{"compound": "Sn2NiAuPd", "space_group": "#156", "system": "Bi_Sn defect (next to 3 Ni and 3 Pd), 1 in 12", "method": "rMS-RPBEl", "average DOS within approximately ±0.4 eV of the Fermi level [states/eV per atom]": 0.374}
{"compound": "MgAg2In", "space_group": "Fm-3m", "system": "Pt substituting for Ag, 1 in 16", "method": "DFT (LDA)", "remark": "doubtful", "average DOS within approximately ±0.4 eV of the Fermi level [states/eV per atom]": 0.233}
{"compound": "AlCu3", "space_group": "#59", "system": "Na_Al defect, 25% Na", "method": "DFT (PBEsol)", "average DOS within approximately ±0.4 eV of the Fermi level [states/eV per atom]": 0.301}
{"compound": "(11-20) CuGePS surface", "space_group": "#160", "system": "3.7 Å film", "method": "HISS", "calculated bandgap energy [eV]": 2.33}
{"compound": "(110) ordered AlP0.5As0.5 surface", "space_group": "#122", "system": "7.9 Å film", "method": "HISS", "calculated direct band gap [eV]": 2.555}
{"compound": "CuAg3Pd12", "space_group": "#123", "system": "neutral V_Pd defect (site 3 of 5), 32-atom cell, from the pure elements", "method": "DFT (PBEsol)", "defect formation enthalpy ΔHf [eV]": 1.35}
{"compound": "Bi2InS4I", "space_group": "C2/m", "system": "(010) surface, 7.9 Å film", "method": "DFT (PBEsol)", "ionization potential (IP) [eV]": 6.08}
{"compound": "ordered FeGa0.2Al0.8", "space_group": "#123", "method": "DFT (PBEsol)", "average DOS within approximately ±0.2 eV of the Fermi level [states/eV per atom]": 1.067, "spin polarization ratio near the Fermi energy [%]": -72.27, "Hill-averaged shear modulus GH [GPa]": 106.9, "modulus of elasticity (Hill average) [GPa]": 270.4, "single-crystal elastic constant C11 [GPa]": 275.8, "single-crystal elastic constant C12 [GPa]": 147.6}